Ti2CrMo (P4/mmm, No. 123) / rev-vdW-DF2+SOC / magnetic moment per atom: 0.52 μB per atom
Ca2IrPdZn (Imm2) / PET-OMat-S (machine-learned potential) (remark: without LO-TO splitting) / highest Γ-point phonon frequency: 216 cm^-1
AuS2Cl (C2221, No. 20), +0.5% uniaxial strain along [100] / DD-r2SCANH / calculated minimum vertical band gap: 2.049 eV / median of the energy distribution of optical transitions: 3.561 eV
Ta6IrRh (Pm-3, No. 200), on the lattice of Mo6IrRh / HSE06 / density of states N(E) averaged over approximately E_F ± 0.2 eV: 0.309 states/eV per atom
CsRbOsCl4Br2 (I-4m2, No. 119) / PBEsol / transverse wave speed c_T in a polycrystalline solid: 1.216 km/s / θ_D from the mean sound velocity: 130.8 K
cubic Laves phase EuRh2, -1.2% biaxial strain in the (001) plane / WC / density of states N(E) averaged over approximately E_F ± 0.2 eV: 2.560 states/eV per atom / electron spin polarization in an energy window around E_F: 76.26 % / highest spin magnetic moment among all atomic sites: 6.549 Bohr magnetons
Sc3Co4Hg (R-3m, No. 166) / SevenNet-0 (machine-learned potential) / lowest optical phonon frequency at Γ (imaginary shown as negative): 66.74 cm^-1
MgZnC (P-43m, No. 215) / r2SCAN / photon energy at which the absorption coefficient reaches 10 μm⁻¹: 2.623 eV / reflectivity at 589 nm: 29.35 % / n(589 nm): 3.339 / extinction coefficient at 589 nm: 0.279 / n(193 nm): 2.367 / extinction coefficient at 193 nm: 2.337